{"compound": "Cl-terminated Si₀.₅Ge₀.₅(100)-(2×1) with one Cl per dimer atom", "system": "etch step (*Si)SiCl3 + *Ge-Cl → *Si-*Ge + SiCl4(g), where the two that stay were already bonded before the step (SiCl4 leaving, with a neighbour's Cl; once the site has reacted with 2 HCl), at the Si that starts bonded to Cl at 2.04, Cl at 2.04, Cl at 2.04 and Si at 2.38 Å, whose 2.38 Å bond breaks, 1.22 nm² cell", "method": "rev-vdW-DF2//r²SCAN+rVV10", "remark": "r2SCAN+rVV10 missed its lab check on barriers; includes the strain of a crowded layer; may include the relief of strain in an etched pit; one random arrangement of the alloy", "reverse activation energy relative to the adsorbed products [eV]": 0.72}
{"compound": "HF attack with H₃O⁺ on the Ge-Ge bond of Ge(GeH₃)₃-GeH₃ in aqueous solution (germanium cluster model)", "system": "3 further explicit waters, etchant at 1 mol/L, its parts already together, dissociative path", "method": "r²SCAN-D4/SMD//B3LYP-D4", "remark": "this method missed its lab check; the change with temperature is unreliable; ωB97M-V's barriers for Ge and SiGe are far above those from measured etch rates", "base-10 logarithm of the per-bond Eyring rate in s⁻¹ at 80 °C and a pre-associated etchant concentration of 1 mol L⁻¹": -12.7}
{"compound": "a-Ga₂O₃", "system": "Ga atom (bonded to 5 O; 3.00 Å from the defect) at an O vacancy holding one H (charge -1; as H on metal; the missing O was bonded to 3 Ga; nearest metals Ga at 2.0 Å, Ga at 2.0 Å, Ga at 2.6 Å, Ga at 2.7 Å and Ga at 3.0 Å)", "method": "DFT (r2SCAN)", "remark": "such values missed their lab check; a learned potential made the glass; metals trap two of the electrons", "⁷¹Ga quadrupolar coupling constant C_Q [MHz]": 15.8, "quadrupolar asymmetry": 0.35}
{"compound": "α-quartz SiO₂", "system": "B substitutional on Si next to a S substitutional on O, charge +2, spin 1/2, about C1 symmetry, nucleus: Si with 3 O at 1.58 to 1.60 Å and 1 S at 2.36 Å, 2.36 Å from the atom with the most spin", "method": "hybrid DFT (HSE06)", "remark": "the isotropic part lacks core polarization", "smallest-magnitude principal value of the ²⁹Si hyperfine tensor [MHz]": 18.5, "²⁹Si principal hyperfine coupling constant (intermediate in magnitude) [MHz]": 19.1, "²⁹Si HF tensor principal value Aii (largest in magnitude) [MHz]": 21.1}